At the optB88-vdW level, orthorhombic ordered Cu₃Sn₀.₅Si₀.₅ (Pmm2) shows a calculated bandgap of 0.00 eV.
According to PBE, rhombohedral CoNiC₂O₆ (R3̄) (ε_biax = +1.6% in the (101̄0) plane, all other strains zero) has a calculated bandgap of 0.56 eV.
According to GLLB-SC, orthorhombic ZrSi₃O₈ (Fmm2) (biaxial ε∥ = -1.5%, (100) plane) has a calculated bandgap of 9.16 eV.
According to PBEsol, cubic gallium(III) nitride (biaxial ε∥ = +1%, (001) plane) has a calculated bandgap of 1.58 eV. In the lab, unstrained GaN (zincblende, F-43m) shows a band gap of 3.3 eV (0 K, direct).
At the PBE level, trigonal ordered CdSe₀.₅Te₀.₅ (P3m1) (remark: doubtful: the gap is so narrow that the bands may be crossed or inverted) shows a calculated bandgap of 0.14 eV.
According to WC, SiGe (P63/mmc) has a calculated bandgap of 0.00 eV. Experiment gives Si0.5Ge0.5 (alloy, amorphous) an optical gap of 1.45 eV (film, hydrogenated a-Si,Ge:H, about 50 at.% Ge, glow discharge, Tauc plot).
At the LDA level, tetragonal Ru₄N₃ (I4/mmm) (in the unit cell of Nb₄N₃) shows a calculated bandgap of 0.00 eV.
According to LAK, orthorhombic Lu₂Sc₂InGa₂N₇ (Imm2) has a calculated bandgap of 1.69 eV.
At the HSE06@PBE level, InGa2AlSe6 (Cm) shows a calculated bandgap of 1.02 eV.
At the vdW-DF-C09 level, TaMo3S8 (Imm2) (+1% uniaxial strain along [010], other dimensions held) shows a calculated bandgap of 0.00 eV.
At the PBE0@PBE level, rock-salt boron nitride shows a calculated bandgap of 2.73 eV. Measurements on BN (hexagonal, P63/mmc) find a band gap of 6.4 eV (approximate).
According to AM05, cubic potassium tantalum oxide (KTaO₃) (Pm3̄m) has a calculated bandgap of 2.13 eV. Experimentally, it has a band gap of 3.5 eV (perovskite).